CrAl4 intermetallic (I4/m), (101) surface, 12.1 Å film
functional: r2SCAN+SOC
remark: doubtful
work function: 4.22 eV

WMo2Ru5 intermetallic (Fmm2)
functional: SG4
volume: 14.1 Å³ per atom

strontium hafnium aluminum oxide (Sr3HfAl2O9) (P-3m1), Ga_{Al}, 25% Ga
functional: DFT (PBEsol)
density of states within about 0.4 eV of the Fermi level: 0.621 states/eV per atom

lanthanum antimonide (La2Sb) (P4/nmm), (001) surface, 9.0 Å film
functional: DFT (r2SCAN)
density of states within about 0.2 eV of the Fermi level: 1.440 states/eV per atom

Ta3WRu2 intermetallic, (101) film, about 9 Å thick ({310} on the underlying cubic axes), with Pt for the outermost Ru
functional: HSE03
work function: 4.67 eV

Ta2AlC MAX phase (P63/mmc), Ag_{Ta}, 1 in 16
functional: DFT (PBEsol)
density of states within about 0.4 eV of the Fermi level: 0.330 states/eV per atom

SrCaMgPSb (Cmc21)
functional: DFT (PBEsol)
energy of formation: -1.01 eV per atom

Pt4Au5 intermetallic (I4/mmm), v_{Au}[0] (next to 6 Au and 6 Pt), 27-atom cell, Pt-rich
functional: DFT (PBEsol)
defect formation energy: 1.24 eV

magnesium mercury sulfide (MgHg2S3) (Imm2), Ga_{Hg}, 1 in 10
functional: SevenNet-l3i5 (machine-learned potential)
substitution energy: -0.96 eV

infinite-layer CaCuO2, Sn_{Cu}, 12.5% Sn
functional: r2SCAN-L
density of states within about 0.4 eV of the Fermi level: 0.120 states/eV per atom

HfPtPd2 (I4/mmm), (100) surface, 5.9 Å film
functional: BEEF-vdW
density of states within about 0.2 eV of the Fermi level: 0.521 states/eV per atom

barium thallium sulfide (BaTl2S2) (R-3m), Cd_{Tl}, 1 in 14
functional: r2SCAN+rVV10
net spin moment of the cell: 1 μB
largest spin moment on one atom: 0.161 μB

hafnium platinum silicide (HfPtSi) (P21/m), (010) surface, 7.8 Å film
functional: hybrid DFT (HSE06)
calculated band gap: 0.00 eV

Cd3HgZnS5 (P1), neutral Zn-on-Cd antisite (site 1 of 3), 30-atom cell, from the pure elements
functional: hybrid DFT (HSE06)
remark: doubtful: it includes the strain energy of another functional's geometry
defect formation energy: -0.30 eV

YGeBi (001) surface (Cmcm), 8.3 Å film
functional: HISS
remark: doubtful: it includes the strain energy of another functional's geometry
surface energy: 0.73 J/m²

Zr3NbS8 (R-3m), neutral S vacancy (next to 1 Nb and 2 Zr), 24-atom cell, from the pure elements
functional: hybrid DFT (HSE06)
remark: doubtful: it includes the strain energy of another functional's geometry
defect formation energy: 3.04 eV